Simulation summary

Q: What does WC give for ordered Sc0.5In0.5N in R-3m?
A: The harmonic average of the effective mass of holes over crystal directions is 0.414 m_0.

Task: estimate the DFT-PBEsol result for Ba3SrZr2O8 in Amm2.
Answer: harmonic average of the effective mass of holes over crystal directions 1.719 m_0

Task: estimate the rev-vdW-DF2 result for Pb3ZrSn2O9 in P4mm.
Answer: harmonic average of the effective mass of holes over crystal directions 1.465 m_0

Q: What does DFT-PBE give for Hf3Zr3N4O6 in Cm (shear strain of +1.5% between the [001] and [100] directions) (remark: doubtful)?
A: The harmonic average of the effective mass of holes over crystal directions is 1.492 m_0.

Q: What does PBE+D3(BJ) give for matlockite-type SrFBr in P4/nmm (-3% uniaxial strain along [110]) (remark: doubtful)?
A: The harmonic average of the effective mass of holes over crystal directions is 4.304 m_0.

Task: estimate the DFT-PBE result for a two-dimensional crystal of Hf2ZrS6.
Answer: harmonic average of the effective mass of holes over crystal directions 0.257 m_0

Task: estimate the revPBE result for TiSiC2 in P3m1.
Answer: harmonic average of the effective mass of holes over crystal directions 0.688 m_0

Q: What does MS2 give for KF in Fm-3m (remark: doubtful)?
A: The harmonic average of the effective mass of holes over crystal directions is 2.972 m_0.

Q: What does TPSS give for Ca2HfPbO6 in P4/mmm (remark: doubtful)?
A: The harmonic average of the effective mass of holes over crystal directions is 0.663 m_0.

Task: estimate the DFT-PBEsol result for PbAl2ZrO6 in Imm2.
Answer: harmonic average of the effective mass of holes over crystal directions 1.208 m_0

Task: estimate the DFT (LDA) result for paraelectric lithium metaniobate (under 3 GPa pressure) (remark: doubtful).
Answer: harmonic average of the effective mass of holes over crystal directions 1.721 m_0

Experimentally, unstrained TiO2 (anatase, I41/amd) has a hole mass of 0.8 m_e (298 K).
Q: What does GFN1-xTB (tight binding) give for anatase (titanium(IV) oxide) ((100)-plane biaxial strain: +1.6%, cell clamped out of plane) (remark: doubtful)?
A: The harmonic average of the effective mass of holes over crystal directions is 1.198 m_0.

Q: What does SCAN give for Pb2LaNbO6 in Fm-3m?
A: The harmonic average of the effective mass of holes over crystal directions is 0.553 m_0.

Task: estimate the DFT (LDA) result for layered perovskite KLaTiO4 (-0.8% (001) biaxial strain).
Answer: harmonic average of the effective mass of holes over crystal directions 3.779 m_0

Task: estimate the DFT (LDA) result for ordered Sn0.5Si0.5O2 in C2/m ((100)-plane biaxial strain: +2%, cell clamped out of plane) (remark: doubtful).
Answer: harmonic average of the effective mass of holes over crystal directions 2.433 m_0

Task: estimate the DFT-PBEsol result for La2LuAlO6 in R-3 (remark: doubtful).
Answer: harmonic average of the effective mass of holes over crystal directions 1.219 m_0

Task: estimate the RPBE result for SrCaTiO4 in I4mm (-1% (001) biaxial strain).
Answer: harmonic average of the effective mass of holes over crystal directions 1.488 m_0

Q: What does DFT-PBE give for Sr2PbHf3O9 in P4/mmm (shear strain of +1.2% between the [100] and [001] directions)?
A: The harmonic average of the effective mass of holes over crystal directions is 1.652 m_0, the strain energy per atom is 0.498 meV per atom and the τ_shear is 0.938 GPa.

Task: estimate the DFT-PBEsol result for Ba3ZrSn2O9 in P4/mmm.
Answer: harmonic average of the effective mass of holes over crystal directions 1.520 m_0

Q: What does DFT-PBEsol give for rock-salt magnesium monoxide (+1% (001) biaxial strain)?
A: The harmonic average of the effective mass of holes over crystal directions is 0.836 m_0, the strain energy per atom is 1.709 meV per atom and the average in-plane stress (tensile positive) is 3.143 GPa.

Q: What does vdW-DF-cx give for B2NP in C2/m?
A: The harmonic average of the effective mass of holes over crystal directions is 0.585 m_0.

Q: What does PW91 give for Na2Mg2CS in P4mm ((001)-plane biaxial strain: +1.5%, cell clamped out of plane)?
A: The harmonic average of the effective mass of holes over crystal directions is 0.879 m_0.

Task: estimate the DFT-PBEsol result for Ti5SiN8 in F-43m ((001)-plane biaxial strain: +2%, cell clamped out of plane).
Answer: harmonic average of the effective mass of holes over crystal directions 0.576 m_0

Q: What does mBJ give for Mg2SiO4 in Fd-3m (-2.4% uniaxial strain along [110], other dimensions held)?
A: The harmonic average of the effective mass of holes over crystal directions is 2.286 m_0.